Q: What does PBE+D3(BJ) give for ordered AlSb₀.₂₅As₀.₇₅ [Pmm2, #25]?
A: The transverse speed of sound in a polycrystal is 3.123 km/s and the elastic Debye temperature is 356.9 K.

Q: What does GGA-PBE give for Al3PAs2 [P3m1]?
A: The transverse speed of sound in a polycrystal is 3.627 km/s and the elastic Debye temperature is 424.2 K.

Task: estimate the r²SCAN result for B2 AlIr (remark: doubtful: the smearing may have much effect on the result).
Answer: transverse speed of sound in a polycrystal 2.857 km/s and elastic Debye temperature 400.4 K

Q: What does GGA-PBE give for ZnPdO₂ (zinc palladium oxide) [Pmna, #53]?
A: The transverse speed of sound in a polycrystal is 2.255 km/s and the elastic Debye temperature is 326.3 K.

Task: estimate the GGA-PBEsol result for zincblende indium nitride.
Answer: transverse speed of sound in a polycrystal 2.768 km/s and elastic Debye temperature 370.3 K
Experimentally, InN (P63mc) has a Debye temperature of 660 K (calorimetric, fit over narrow temperature range, heat capacity Debye fit).

Task: estimate the r2SCAN+D3(BJ)-ATM result for Al₃P₂As [P3m1, #156].
Answer: transverse speed of sound in a polycrystal 4.160 km/s and elastic Debye temperature 498.4 K

Task: estimate the PET-OMat-S (machine-learned potential) result for MgCaNH [C2, #5].
Answer: transverse speed of sound in a polycrystal 4.537 km/s and elastic Debye temperature 628.6 K

Q: What does r²SCAN give for cesium fluoride [F4̄3m, #216]?
A: The transverse speed of sound in a polycrystal is 0.735 km/s and the elastic Debye temperature is 75.78 K.
Experiment gives CsF (Fm-3m) a Debye temperature of 245 K.